DFT results

Q: What does r2SCAN+U give for Ni₂FePdO₆ (space group #146)?
A: The modulus of rigidity (G) is 66 GPa and the Young's modulus of elasticity is 178 GPa.